chromium(III) vanadate (#65) / r2SCAN+U / heat of formation -2.28 eV/atom
sodium nickel trifluoride (#62) / r2SCAN+U / heat of formation -2.61 eV/atom
Sr3CaSiI4 (#12) / r2SCAN+rVV10 / heat of formation -1.46 eV/atom
caesium auride (#194) / PBE / heat of formation -0.29 eV/atom
Ta8CoTe (#63) / r2SCAN+rVV10 / heat of formation -0.05 eV/atom
NiAuF5 (#123) / r2SCAN+U / heat of formation -1.57 eV/atom
ZrTa2Te6 (#162) / r2SCAN+D4 / heat of formation -0.60 eV/atom
rubidium tribromoplumbate (#62) / PBE / heat of formation -1.29 eV/atom
Lu2Os3Be (#194) / r2SCAN / heat of formation -0.34 eV/atom
HgBeCrF4 (P4/n) / r2SCAN+U / heat of formation -2.62 eV/atom
Ti2O2F (#15) / r2SCAN+U / heat of formation -3.02 eV/atom
Na2PO3 (#162) / r2SCAN+rVV10 / heat of formation -2.34 eV/atom
Ca3Co7Ni2B6 (#65) / r2SCAN / heat of formation -0.25 eV/atom
Rb2TaNF4 (#99) / r2SCAN+rVV10 / heat of formation -2.79 eV/atom
K3YIr2O9 (P63/mmc) / r2SCAN / heat of formation -1.71 eV/atom
Ni3In2O6 (#12) / r2SCAN+U / heat of formation -1.42 eV/atom